DFT results

The (001) surface plane of La<sub>2</sub>MnPt<sub>3</sub>Si<sub>4</sub> (space group P-4m2, No. 115) (La-terminated, with Pt, 2 Si, Pt, La and Si beneath) was studied in DFT (r2SCAN), where its work function φ equals 2.62 eV. Within DFT (r2SCAN), the (100) surface of Fe3Ir (space group Fm-3m) (ending in 2 Fe over FeIr) is found to have a work function φ of 3.53 eV. The (0001) surface plane of Hf<sub>8</sub>C<sub>4</sub>N (space group R-3m, No. 166) (terminated by 4 Hf, with 4 C beneath) was studied in DFT (r2SCAN), where its work function φ equals 4.70 eV. Within DFT (r2SCAN), the (0001) surface plane of Ti<sub>2</sub>InN (space group P6<sub>3</sub>/mmc, No. 194) (terminated by a half layer of In, with Ti beneath) is found to have a work function φ of 4.46 eV. The (011) surface plane of ZrMnIr (space group Imma, No. 74) (Zr-terminated, with Ir beneath) was studied in DFT (r2SCAN), where its work function φ equals 4.07 eV. The (101) surface plane of HoIr<sub>2</sub>Si<sub>2</sub> (space group I4/mmm, No. 139) (terminated by a half layer of Ho, with Ir beneath) was studied in DFT (r2SCAN), where its work function φ equals 3.68 eV. The (001) surface of SrSc4O6 (space group Cmcm) (ending in half a plane of SrO over O) was studied in DFT (r2SCAN), where its work function φ equals 2.95 eV. The (001) surface plane of CuCr<sub>2</sub>O<sub>4</sub> (space group I4<sub>1</sub>/amd, No. 141) (Cr<sub>2</sub>O<sub>4</sub>-terminated, with Cu beneath) was studied in DFT (r2SCAN), where its work function φ equals 5.21 eV. Within DFT (r2SCAN), the (101) surface plane of MgBeSi<sub>2</sub>P<sub>4</sub> (space group I-4, No. 82) (terminated by a half layer of Mg, with P and Si beneath) is found to have a work function φ of 4.67 eV. The (11-20) surface plane of Fe<sub>2</sub>Si (space group P-62m, No. 189) (terminated by 2 Fe, with Fe beneath) was studied in DFT (r2SCAN), where its work function φ equals 4.53 eV. Within DFT (r2SCAN), the (110) surface of Ca5Ga3 (space group I4/mcm) (ending in half a plane of Ga over Ca4Ga2) is found to have a work function φ of 3.36 eV. Within DFT (r2SCAN), the (10-10) surface plane of GdAl<sub>2</sub>Si<sub>2</sub> (space group P-3m1, No. 164) (terminated by a half layer of Gd, with AlSi beneath) is found to have a work function φ of 3.10 eV. Within DFT (r2SCAN), the (110) surface plane of Zr<sub>2</sub>S (space group Pnnm, No. 58) (S-terminated, with Zr beneath) is found to have a work function φ of 3.37 eV. The (100) surface plane of SrPtGe (space group P2<sub>1</sub>3, No. 198) (Pt-terminated, with Sr beneath) was studied in DFT (r2SCAN), where its work function φ equals 3.30 eV. The (101) surface of CuIn2AsSe2 (space group I-4m2) (ending in In over As) was studied in r2SCAN+rVV10, where its work function φ equals 3.55 eV. The (111) surface of Nd4MgIr (space group F-43m) (ending in 3 Nd over Mg3Ir) was studied in DFT (r2SCAN), where its work function φ equals 2.99 eV.